Calculated properties

Task: estimate the r²SCAN result for La2ZnGeC6 [P-6m2] (spin-orbit: if heavy).
Answer: minimum over directions of the phonon-limited resistivity ρ at room temperature (r2SCAN, with SOC correction if any) 18.79 μΩ cm, ρ_max/ρ_min over directions (r2SCAN, SOC-corrected where applicable) 2.64, ρph(77 K) from Ziman's formula (r2SCAN, with any SOC correction) 4.38 μΩ cm, d ln ρe-ph/dT at room temperature (r2SCAN, SOC-corrected where applicable) 0.379 % per K, Drude relaxation time at room temperature (r2SCAN, with any spin-orbit correction) 17.1 fs and bare plasma frequency from the r2SCAN functional, after any correction for spin-orbit effects 3.48 eV

Q: What does r²SCAN give for Li2Zr3N4 [R-3m] (spin-orbit: if heavy)?
A: The minimum over directions of the phonon-limited resistivity ρ at room temperature (r2SCAN, with SOC correction if any) is 59.86 μΩ cm, the ρ_max/ρ_min over directions (r2SCAN, SOC-corrected where applicable) is 25.97, the Ziman resistivity ρe-ph at T = 77 K is 11.09 μΩ cm, the d ln ρe-ph/dT at room temperature (r2SCAN, SOC-corrected where applicable) is 0.402 % per K, the Drude relaxation time at room temperature (r2SCAN, with any spin-orbit correction) is 3.2 fs and the bare plasma frequency from the r2SCAN functional, after any correction for spin-orbit effects is 4.18 eV.

Task: estimate the r²SCAN result for ordered NiGe0.5Si0.5 [P2_1/m, monoclinic] (spin-orbit: if heavy).
Answer: minimum over directions of the phonon-limited resistivity ρ at room temperature (r2SCAN, with SOC correction if any) 9.77 μΩ cm, ρ_max/ρ_min over directions (r2SCAN, SOC-corrected where applicable) 1.17, ρph(77 K) from Ziman's formula (r2SCAN, with any SOC correction) 1.36 μΩ cm, d ln ρe-ph/dT at room temperature (r2SCAN, SOC-corrected where applicable) 0.377 % per K, Drude relaxation time at room temperature (r2SCAN, with any spin-orbit correction) 17.1 fs and bare plasma frequency from the r2SCAN functional, after any correction for spin-orbit effects 5.27 eV

Task: estimate the r²SCAN result for BeTiSi [Imma, orthorhombic] (spin-orbit: if heavy).
Answer: minimum over directions of the phonon-limited resistivity ρ at room temperature (r2SCAN, with SOC correction if any) 16.54 μΩ cm, ρ_max/ρ_min over directions (r2SCAN, SOC-corrected where applicable) 1.62, ρph(77 K) from Ziman's formula (r2SCAN, with any SOC correction) 1.12 μΩ cm, relative temperature coefficient of the electron-phonon resistivity, d(ln ρ)/dT, at room temperature 0.444 % per K, Drude relaxation time at room temperature (r2SCAN, with any spin-orbit correction) 43.9 fs and bare plasma frequency from the r2SCAN functional, after any correction for spin-orbit effects 2.26 eV

Q: What does r²SCAN give for GaZr2N [P6_3/mmc, hexagonal] (spin-orbit: if heavy)?
A: The minimum over directions of the phonon-limited resistivity ρ at room temperature (r2SCAN, with SOC correction if any) is 27.52 μΩ cm, the ρ_max/ρ_min over directions (r2SCAN, SOC-corrected where applicable) is 1.19, the ρph(77 K) from Ziman's formula (r2SCAN, with any SOC correction) is 4.49 μΩ cm, the d ln ρe-ph/dT at room temperature (r2SCAN, SOC-corrected where applicable) is 0.378 % per K, the Drude relaxation time at room temperature (r2SCAN, with any spin-orbit correction) is 10.3 fs and the bare plasma frequency from the r2SCAN functional, after any correction for spin-orbit effects is 4.04 eV.

Task: estimate the r²SCAN result for TiSiSe [P4/nmm, tetragonal] (spin-orbit: if heavy).
Answer: minimum over directions of the phonon-limited resistivity ρ at room temperature (r2SCAN, with SOC correction if any) 14.34 μΩ cm, ρ_max/ρ_min over directions (r2SCAN, SOC-corrected where applicable) 9.38, Ziman resistivity ρe-ph at T = 77 K 2.11 μΩ cm, d ln ρe-ph/dT at room temperature (r2SCAN, SOC-corrected where applicable) 0.406 % per K, Drude relaxation time at room temperature (r2SCAN, with any spin-orbit correction) 34.4 fs and bare plasma frequency from the r2SCAN functional, after any correction for spin-orbit effects 2.64 eV

Q: What does r²SCAN give for ScMgAl2 [P3m1]?
A: The minimum over directions of the phonon-limited resistivity ρ at room temperature (r2SCAN, with SOC correction if any) is 31.58 μΩ cm and the ρph(300 K) × density is 103.3 μΩ cm g/cm³.

Q: What does r²SCAN give for Sc2SiBSe [P-6m2] (spin-orbit: if heavy)?
A: The minimum over directions of the phonon-limited resistivity ρ at room temperature (r2SCAN, with SOC correction if any) is 10.12 μΩ cm, the ρ_max/ρ_min over directions (r2SCAN, SOC-corrected where applicable) is 6.82, the Ziman resistivity ρe-ph at T = 77 K is 1.12 μΩ cm, the d ln ρe-ph/dT at room temperature (r2SCAN, SOC-corrected where applicable) is 0.430 % per K, the Drude relaxation time at room temperature (r2SCAN, with any spin-orbit correction) is 17.9 fs and the bare plasma frequency from the r2SCAN functional, after any correction for spin-orbit effects is 4.40 eV.

Q: What does r²SCAN give for Zr2ScN3 [P-3m1, trigonal] (spin-orbit: if heavy)?
A: The minimum over directions of the phonon-limited resistivity ρ at room temperature (r2SCAN, with SOC correction if any) is 15.54 μΩ cm, the ρ_max/ρ_min over directions (r2SCAN, SOC-corrected where applicable) is 1.37, the ρph(77 K) from Ziman's formula (r2SCAN, with any SOC correction) is 1.28 μΩ cm, the d ln ρe-ph/dT at room temperature (r2SCAN, SOC-corrected where applicable) is 0.446 % per K, the Drude relaxation time at room temperature (r2SCAN, with any spin-orbit correction) is 6.6 fs and the bare plasma frequency from the r2SCAN functional, after any correction for spin-orbit effects is 6.61 eV.

Q: What does r²SCAN give for Ti6LiC5O2 [R3m, rhombohedral]?
A: The minimum over directions of the phonon-limited resistivity ρ at room temperature (r2SCAN, with SOC correction if any) is 24.14 μΩ cm.

Q: What does r²SCAN give for AlTcSc2 [Fm-3m, cubic] (spin-orbit: if heavy)?
A: The minimum over directions of the phonon-limited resistivity ρ at room temperature (r2SCAN, with SOC correction if any) is 14.91 μΩ cm, the ρ_max/ρ_min over directions (r2SCAN, SOC-corrected where applicable) is 1.00, the Ziman resistivity ρe-ph at T = 77 K is 1.94 μΩ cm, the d ln ρe-ph/dT at room temperature (r2SCAN, SOC-corrected where applicable) is 0.379 % per K, the Drude relaxation time at room temperature (r2SCAN, with any spin-orbit correction) is 14.5 fs and the bare plasma frequency from the r2SCAN functional, after any correction for spin-orbit effects is 4.75 eV.

Task: estimate the r²SCAN result for Al2GaNi2 [P-3m1, trigonal] (spin-orbit: if heavy).
Answer: minimum over directions of the phonon-limited resistivity ρ at room temperature (r2SCAN, with SOC correction if any) 4.85 μΩ cm, ρ_max/ρ_min over directions (r2SCAN, SOC-corrected where applicable) 1.68, ρph(77 K) from Ziman's formula (r2SCAN, with any SOC correction) 0.57 μΩ cm, d ln ρe-ph/dT at room temperature (r2SCAN, SOC-corrected where applicable) 0.394 % per K, Drude relaxation time at room temperature (r2SCAN, with any spin-orbit correction) 29.5 fs and bare plasma frequency from the r2SCAN functional, after any correction for spin-orbit effects 5.44 eV

Q: What does r²SCAN give for Sc3P2S [Immm, orthorhombic] (spin-orbit: if heavy)?
A: The minimum over directions of the phonon-limited resistivity ρ at room temperature (r2SCAN, with SOC correction if any) is 13.34 μΩ cm, the ρ_max/ρ_min over directions (r2SCAN, SOC-corrected where applicable) is 1.07, the ρph(77 K) from Ziman's formula (r2SCAN, with any SOC correction) is 1.08 μΩ cm, the d ln ρe-ph/dT at room temperature (r2SCAN, SOC-corrected where applicable) is 0.409 % per K, the Drude relaxation time at room temperature (r2SCAN, with any spin-orbit correction) is 17.9 fs and the plasma energy ħω_p (r2SCAN) is 4.43 eV.

Q: What does r²SCAN give for Cu3NiMg2 [R-3m, rhombohedral] (spin-orbit: if heavy)?
A: The minimum over directions of the phonon-limited resistivity ρ at room temperature (r2SCAN, with SOC correction if any) is 6.24 μΩ cm, the ρ_max/ρ_min over directions (r2SCAN, SOC-corrected where applicable) is 1.49, the ρph(77 K) from Ziman's formula (r2SCAN, with any SOC correction) is 1.07 μΩ cm, the d ln ρe-ph/dT at room temperature (r2SCAN, SOC-corrected where applicable) is 0.366 % per K, the Drude relaxation time at room temperature (r2SCAN, with any spin-orbit correction) is 24.9 fs and the bare plasma frequency from the r2SCAN functional, after any correction for spin-orbit effects is 5.30 eV.

Q: What does r²SCAN give for CdAg4Ba [P-6m2, hexagonal] (spin-orbit: if heavy)?
A: The minimum over directions of the phonon-limited resistivity ρ at room temperature (r2SCAN, with SOC correction if any) is 7.67 μΩ cm, the ρ_max/ρ_min over directions (r2SCAN, SOC-corrected where applicable) is 3.12, the ρph(77 K) from Ziman's formula (r2SCAN, with any SOC correction) is 3.17 μΩ cm, the d ln ρe-ph/dT at room temperature (r2SCAN, SOC-corrected where applicable) is 0.340 % per K, the Drude relaxation time at room temperature (r2SCAN, with any spin-orbit correction) is 11.2 fs and the bare plasma frequency from the r2SCAN functional, after any correction for spin-orbit effects is 5.57 eV.

Task: estimate the r²SCAN result for AlV2C MAX phase (spin-orbit: if heavy).
Answer: minimum over directions of the phonon-limited resistivity ρ at room temperature (r2SCAN, with SOC correction if any) 13.79 μΩ cm, ρ_max/ρ_min over directions (r2SCAN, SOC-corrected where applicable) 4.44, ρph(77 K) from Ziman's formula (r2SCAN, with any SOC correction) 1.08 μΩ cm, d ln ρe-ph/dT at room temperature (r2SCAN, SOC-corrected where applicable) 0.458 % per K, Drude relaxation time at room temperature (r2SCAN, with any spin-orbit correction) 15.6 fs and bare plasma frequency from the r2SCAN functional, after any correction for spin-orbit effects 4.11 eV

Task: estimate the r²SCAN result for Mg12Sc2N3 [P-3m1, trigonal] (spin-orbit: if heavy).
Answer: minimum over directions of the phonon-limited resistivity ρ at room temperature (r2SCAN, with SOC correction if any) 8.97 μΩ cm, ρ_max/ρ_min over directions (r2SCAN, SOC-corrected where applicable) 112.91, ρph(77 K) from Ziman's formula (r2SCAN, with any SOC correction) 1.58 μΩ cm, d ln ρe-ph/dT at room temperature (r2SCAN, SOC-corrected where applicable) 0.383 % per K, Drude relaxation time at room temperature (r2SCAN, with any spin-orbit correction) 20.5 fs and bare plasma frequency from the r2SCAN functional, after any correction for spin-orbit effects 4.22 eV

Task: estimate the r²SCAN result for Ag3Mg [R-3m, rhombohedral] (spin-orbit: if heavy).
Answer: minimum over directions of the phonon-limited resistivity ρ at room temperature (r2SCAN, with SOC correction if any) 3.51 μΩ cm, ρ_max/ρ_min over directions (r2SCAN, SOC-corrected where applicable) 1.14, ρph(77 K) from Ziman's formula (r2SCAN, with any SOC correction) 0.72 μΩ cm, d ln ρe-ph/dT at room temperature (r2SCAN, SOC-corrected where applicable) 0.352 % per K, electron momentum relaxation time at room temperature (Drude model) 20.5 fs and plasma energy ħω_p (r2SCAN) 7.92 eV

Task: estimate the r²SCAN result for VSc6B8N3 [P-3m1, trigonal] (spin-orbit: if heavy).
Answer: minimum over directions of the phonon-limited resistivity ρ at room temperature (r2SCAN, with SOC correction if any) 14.03 μΩ cm, ρ_max/ρ_min over directions (r2SCAN, SOC-corrected where applicable) 11.04, ρph(77 K) from Ziman's formula (r2SCAN, with any SOC correction) 0.56 μΩ cm, relative temperature coefficient of the electron-phonon resistivity, d(ln ρ)/dT, at room temperature 0.551 % per K, Drude relaxation time at room temperature (r2SCAN, with any spin-orbit correction) 30.4 fs and bare plasma frequency from the r2SCAN functional, after any correction for spin-orbit effects 2.83 eV

Task: estimate the r²SCAN result for Mo2Nb [I4/mmm, tetragonal] (spin-orbit: if heavy).
Answer: minimum over directions of the phonon-limited resistivity ρ at room temperature (r2SCAN, with SOC correction if any) 4.23 μΩ cm, ρ_max/ρ_min over directions (r2SCAN, SOC-corrected where applicable) 1.21, ρph(77 K) from Ziman's formula (r2SCAN, with any SOC correction) 0.48 μΩ cm, d ln ρe-ph/dT at room temperature (r2SCAN, SOC-corrected where applicable) 0.383 % per K, Drude relaxation time at room temperature (r2SCAN, with any spin-orbit correction) 20.6 fs and bare plasma frequency from the r2SCAN functional, after any correction for spin-orbit effects 7.27 eV

Task: estimate the r²SCAN result for Sc2LiO3 [Immm, orthorhombic] (spin-orbit: if heavy).
Answer: minimum over directions of the phonon-limited resistivity ρ at room temperature (r2SCAN, with SOC correction if any) 19.01 μΩ cm, ρ_max/ρ_min over directions (r2SCAN, SOC-corrected where applicable) 1.87, ρph(77 K) from Ziman's formula (r2SCAN, with any SOC correction) 1.30 μΩ cm, relative temperature coefficient of the electron-phonon resistivity, d(ln ρ)/dT, at room temperature 0.455 % per K, Drude relaxation time at room temperature (r2SCAN, with any spin-orbit correction) 10.1 fs and bare plasma frequency from the r2SCAN functional, after any correction for spin-orbit effects 4.32 eV

Q: What does r²SCAN give for NbTi2B6 [R-3m, rhombohedral]?
A: The minimum over directions of the phonon-limited resistivity ρ at room temperature (r2SCAN, with SOC correction if any) is 5.60 μΩ cm.

Q: What does r²SCAN give for Co4Be3Si [Im-3m] (spin-orbit: if heavy)?
A: The minimum over directions of the phonon-limited resistivity ρ at room temperature (r2SCAN, with SOC correction if any) is 4.00 μΩ cm, the ρ_max/ρ_min over directions (r2SCAN, SOC-corrected where applicable) is 1.00, the ρph(77 K) from Ziman's formula (r2SCAN, with any SOC correction) is 0.29 μΩ cm, the d ln ρe-ph/dT at room temperature (r2SCAN, SOC-corrected where applicable) is 0.432 % per K, the Drude relaxation time at room temperature (r2SCAN, with any spin-orbit correction) is 39.1 fs and the bare plasma frequency from the r2SCAN functional, after any correction for spin-orbit effects is 5.59 eV.

Task: estimate the r²SCAN result for Nb3Tc4Ga2 [I4/mmm] (spin-orbit: if heavy).
Answer: minimum over directions of the phonon-limited resistivity ρ at room temperature (r2SCAN, with SOC correction if any) 12.16 μΩ cm, ρ_max/ρ_min over directions (r2SCAN, SOC-corrected where applicable) 3.66, ρph(77 K) from Ziman's formula (r2SCAN, with any SOC correction) 1.92 μΩ cm, d ln ρe-ph/dT at room temperature (r2SCAN, SOC-corrected where applicable) 0.376 % per K, Drude relaxation time at room temperature (r2SCAN, with any spin-orbit correction) 19.7 fs and bare plasma frequency from the r2SCAN functional, after any correction for spin-orbit effects 3.94 eV

Task: estimate the r²SCAN result for ScTi4C4O [I4/m] (spin-orbit: if heavy).
Answer: minimum over directions of the phonon-limited resistivity ρ at room temperature (r2SCAN, with SOC correction if any) 11.80 μΩ cm, ρ_max/ρ_min over directions (r2SCAN, SOC-corrected where applicable) 1.72, ρph(77 K) from Ziman's formula (r2SCAN, with any SOC correction) 0.67 μΩ cm, relative temperature coefficient of the electron-phonon resistivity, d(ln ρ)/dT, at room temperature 0.529 % per K, Drude relaxation time at room temperature (r2SCAN, with any spin-orbit correction) 19.4 fs and bare plasma frequency from the r2SCAN functional, after any correction for spin-orbit effects 3.92 eV

Q: What does r²SCAN give for Sc2CoGa2Al10 [P4/mmm] (spin-orbit: if heavy)?
A: The minimum over directions of the phonon-limited resistivity ρ at room temperature (r2SCAN, with SOC correction if any) is 9.45 μΩ cm, the ρ_max/ρ_min over directions (r2SCAN, SOC-corrected where applicable) is 4.55, the ρph(77 K) from Ziman's formula (r2SCAN, with any SOC correction) is 1.40 μΩ cm, the d ln ρe-ph/dT at room temperature (r2SCAN, SOC-corrected where applicable) is 0.389 % per K, the Drude relaxation time at room temperature (r2SCAN, with any spin-orbit correction) is 13.1 fs and the bare plasma frequency from the r2SCAN functional, after any correction for spin-orbit effects is 5.41 eV.

Q: What does r²SCAN give for Co2YB2 [I4/mmm, tetragonal] (spin-orbit: if heavy)?
A: The minimum over directions of the phonon-limited resistivity ρ at room temperature (r2SCAN, with SOC correction if any) is 9.51 μΩ cm, the ρ_max/ρ_min over directions (r2SCAN, SOC-corrected where applicable) is 1.55, the ρph(77 K) from Ziman's formula (r2SCAN, with any SOC correction) is 1.10 μΩ cm, the d ln ρe-ph/dT at room temperature (r2SCAN, SOC-corrected where applicable) is 0.441 % per K, the Drude relaxation time at room temperature (r2SCAN, with any spin-orbit correction) is 20.9 fs and the bare plasma frequency from the r2SCAN functional, after any correction for spin-orbit effects is 4.34 eV.

Q: What does r²SCAN give for Be2NiCo [P4/mmm, tetragonal]?
A: The minimum over directions of the phonon-limited resistivity ρ at room temperature (r2SCAN, with SOC correction if any) is 5.79 μΩ cm.

Task: estimate the r²SCAN result for Zr2N [I4_1/amd, tetragonal] (spin-orbit: if heavy).
Answer: minimum over directions of the phonon-limited resistivity ρ at room temperature (r2SCAN, with SOC correction if any) 44.34 μΩ cm, ρ_max/ρ_min over directions (r2SCAN, SOC-corrected where applicable) 1.06, Ziman resistivity ρe-ph at T = 77 K 5.90 μΩ cm, d ln ρe-ph/dT at room temperature (r2SCAN, SOC-corrected where applicable) 0.402 % per K, Drude relaxation time at room temperature (r2SCAN, with any spin-orbit correction) 10.0 fs and bare plasma frequency from the r2SCAN functional, after any correction for spin-orbit effects 3.26 eV

Q: What does r²SCAN give for Al6NbZr [P4/mmm, tetragonal] (spin-orbit: if heavy)?
A: The minimum over directions of the phonon-limited resistivity ρ at room temperature (r2SCAN, with SOC correction if any) is 16.23 μΩ cm, the ρ_max/ρ_min over directions (r2SCAN, SOC-corrected where applicable) is 1.36, the ρph(77 K) from Ziman's formula (r2SCAN, with any SOC correction) is 1.59 μΩ cm, the d ln ρe-ph/dT at room temperature (r2SCAN, SOC-corrected where applicable) is 0.405 % per K, the Drude relaxation time at room temperature (r2SCAN, with any spin-orbit correction) is 31.4 fs and the plasma energy ħω_p (r2SCAN) is 2.96 eV.

Q: What does r²SCAN give for Ag3Y [Pmmn, orthorhombic] (spin-orbit: if heavy)?
A: The minimum over directions of the phonon-limited resistivity ρ at room temperature (r2SCAN, with SOC correction if any) is 12.86 μΩ cm, the ρ_max/ρ_min over directions (r2SCAN, SOC-corrected where applicable) is 1.82, the ρph(77 K) from Ziman's formula (r2SCAN, with any SOC correction) is 3.33 μΩ cm, the d ln ρe-ph/dT at room temperature (r2SCAN, SOC-corrected where applicable) is 0.345 % per K, the electron momentum relaxation time at room temperature (Drude model) is 15.0 fs and the plasma energy ħω_p (r2SCAN) is 4.48 eV.

Task: estimate the r²SCAN result for Nb9PS8 [P-6m2, hexagonal] (spin-orbit: if heavy).
Answer: minimum over directions of the phonon-limited resistivity ρ at room temperature (r2SCAN, with SOC correction if any) 17.20 μΩ cm, ρ_max/ρ_min over directions (r2SCAN, SOC-corrected where applicable) 1.47, ρph(77 K) from Ziman's formula (r2SCAN, with any SOC correction) 2.31 μΩ cm, d ln ρe-ph/dT at room temperature (r2SCAN, SOC-corrected where applicable) 0.395 % per K, electron momentum relaxation time at room temperature (Drude model) 8.3 fs and plasma energy ħω_p (r2SCAN) 5.19 eV